Calculated properties

Within PBEsol ΔSCF on r²SCAN+rVV10 geometries, a Si atom (in C3H7O2Si; bonded to O and 2 C, and to O of the surface) of the adsorbed product of the step O-SiMe2(NMe2)* + HCOOH → O-SiMe2(O2CH)* + HNMe2 (earlier: SiMe2(NMe2)2 binds at O-H and loses NMe2 as HNMe2) on α-cristobalite SiO$_{2}$(101) with 4.9 Q³ silanols/nm² (coverage 0.61 per nm²) (remark: its lab check passed, but had no case like this; the product may have lower forms) is found to have a BE(Si 2p3/2) relative to E$_{vac}$ of the surface prior to adsorption (single-line experimental calibration) of 107.78 eV and a XPS chemical shift of Si 2p3/2 from the substrate component of -0.62 eV.